Computed values

crystal & case & theory & remark & result \\
\hline
bare W(110) & reaction C6H9* + H2O → BuCCH + OH* at a full inhibitor layer of 1-hexyne (bound by BuCCH → C6H9* + ½ H2; 5.4 per nm²), 1.48 nm² cell & r2SCAN+rVV10 & - & dTS(H–C) of the bond formed in the reaction 1.51 Å; dTS(O–H) of the bond cleaved in the reaction 1.20 Å; minimum possible magnitude of the transition state's imaginary frequency 1376 cm^-1 \\
methylated amorphous SiO₂ with 2.8 Si-CH₃/nm² and 1.4 OH/nm² (model of SiOCH) & reaction O-H* + Ir(MeCp)(chd) → O-Ir(MeCp)(chd·H)* (Ir(MeCp)(chd) = (1,3-cyclohexadiene)(methylcyclopentadienyl)iridium), in-plane cell area 1.45 nm² & r2SCAN+rVV10 & one patch of a glass that a learned potential made; the slab may have a lower form & dTS(H–C) of the bond formed in the reaction 1.14 Å; dTS(Ir–O) of the bond formed in the reaction 2.80 Å; dTS(O–H) of the bond cleaved in the reaction 1.80 Å; minimum possible magnitude of the transition state's imaginary frequency 99 cm^-1 \\
amorphous WO3 with 4.1 OH per nm² (a model of tungsten's native oxide), carrying the product of O-H* + Ru(EtCp)(dmpd) → O-Ru(EtCp)* + Hdmpd & reaction Ru(EtCp)* + H2 → RuH* + EtCpH, 1.46 nm² cell & r2SCAN+rVV10 & one patch of a glass that a learned potential made; the precursor's own reaction is doubtful & dTS(H–C) of the bond formed in the reaction 1.10 Å; dTS(Ru–H) of the bond formed in the reaction 1.55 Å; transition-state distance of the cleaved H-H bond 2.64 Å; Ru-C interatomic distance at the TS geometry (min. of 5 bonds broken in the reaction) 2.09 Å; longest of the 5 scissile Ru–C bond lengths in the TS geometry 2.59 Å; minimum possible magnitude of the transition state's imaginary frequency 134 cm^-1 \\
Si0.5Ge0.5(100), with OH on each dimer's Si and H on its Ge, on alternate sides of the row & reaction O-H* + Ru(tmm)(CO)3 → O-Ru(CO)3(tmm·H)* (Ru(tmm)(CO)3 = tricarbonyl(trimethylenemethane)ruthenium), 1.22 nm² cell & r2SCAN+rVV10 & one random arrangement of the alloy; the saddle covers only part of the step; the saddle may be that of another motion & dTS(H–C) of the bond formed in the reaction 1.86 Å; dTS(Ru–O) of the bond formed in the reaction 2.64 Å; dTS(O–H) of the bond cleaved in the reaction 0.99 Å; minimum possible magnitude of the transition state's imaginary frequency 65 cm^-1; zero-point correction to the activation energy measured from the separated reactants -0.02 eV \\
Si(100)-(2×1), with one H on each dimer atom, carrying the product of Si-H* + MoCp2H2 → Si-MoH2(C5H5)* + CpH & reaction MoH2(C5H5)* + H2 → MoH3* + CpH, 1.18 nm² cell & r2SCAN+rVV10 & the precursor's own reaction is doubtful; the saddle covers only part of the step & dTS(H–C) of the bond formed in the reaction 1.13 Å; dTS(Mo–H) of the bond formed in the reaction 1.73 Å; transition-state distance of the cleaved H-H bond 2.79 Å; Mo-C interatomic distance at the TS geometry (min. of 5 bonds broken in the reaction) 2.21 Å; longest of the 5 scissile Mo–C bond lengths in the TS geometry 2.44 Å; minimum possible magnitude of the transition state's imaginary frequency 229 cm^-1 \\